Formula & Space group & Functional & Result \\
\hline
AlZn2Cu & Pmm2, no. 25 & DFT (PBEsol) & lowest optical phonon at the zone centre (negative if imaginary) 102.5 cm⁻¹; electron-phonon coupling constant λ 0.284; electrons' mean free path at 300 K 17.41 nm \\
Li3PTeSe3 & Cm, no. 8 & DFT (PBEsol) & lowest optical phonon at the zone centre (negative if imaginary) 35.91 cm⁻¹; mean electronic relative permittivity 6.276; long-wavelength refractive index (mean over directions) 2.505 \\